First-principles data

- LiPd(10-10) on a rhombohedral InSe(0001) substrate: r2SCAN+rVV10 with HSE06 band edges (remark: this method failed a lab check: a barrier's change between two metals on one substrate) electron barrier height -0.0906 eV, hole barrier height 1.21 eV
- W5Si3(100) on a cubic C(100) substrate, lattice match 2: r2SCAN+rVV10 shortest distance across the interface 2.03 angstrom, dipole potential step across the interface -0.956 eV